| compound | symmetry | case | functional | remark | result |
|---|---|---|---|---|---|
| hydroxylated monoclinic HfO2(-111), with 2.3 terminal OH and 2.3 bridging OH per nm² | - | surface Hf atom (bonded to 6 O, and to Cl of the adsorbate; 1.8 Å below the adsorbate-free surface's top heavy atom; one of 3 alike) beside reacted ZrCl4 (split into Cl3Zr (on Hf and O) and Cl (on Hf)), coverage 0.76 per nm² | r²SCAN on r²SCAN+rVV10 geometries | other products may be lower | ground-state partial charge on Hf from Bader analysis 2.60 e; final-state partial charge on Hf from Bader analysis, including the charge of the core hole 2.73 e; spread of initial-state Hf 4f7/2 binding-energy shifts over like sites (maximum minus minimum) 0.15 eV |
| monoclinic ordered Hf₀.₅Zr₀.₅O₂ | Pc, monoclinic | Rh(Hf), polar orthorhombic phase, alternating Hf/Zr (001) layers, charge state -1 | r²SCAN | - | Bader partial charge q on one hafnium atom lying 3.8 Å from the defect center 2.65 e; Bader partial charge q on one zirconium atom lying 4.2 Å from the defect center 2.66 e; Bader partial charge q on one oxygen atom lying 5.0 Å from the defect center -1.33 e |
| amorphous SiO₂ surface at a coverage of 4.1 Si-CH₃ groups per nm² | - | Hf atom (bonded to 4 F, and to 2 O of the surface) of intact adsorbed HfF4, adsorbed at an areal density of 0.69/nm² | r²SCAN on r²SCAN+rVV10 geometries | one small patch, and a learned potential made the glass | ground-state partial charge on Hf from Bader analysis 2.72 e; final-state partial charge on Hf from Bader analysis, including the charge of the core hole 2.98 e; ΔN_Bader of the adsorbate (core-hole state minus ground state, overestimates charge transfer) 0.17 |
| Al₂O₃ (amorphous, 7.2 surface OH per nm²) | - | Hf atom (in C12H33HfN4; bonded to 4 N, and to O of the surface) of reacted Hf(NEtMe)4 (turned into C12H33HfN4 (with H from the slab, on O)), adsorbed at an areal density of 0.45/nm² | r²SCAN on r²SCAN+rVV10 geometries | one small patch, and a learned potential made the glass; the surface is metastable, as it has a lower form; other products may be lower | ground-state partial charge on Hf from Bader analysis 2.40 e; final-state partial charge on Hf from Bader analysis, including the charge of the core hole 2.41 e; ΔN_Bader of the adsorbate (core-hole state minus ground state, overestimates charge transfer) 0.13 |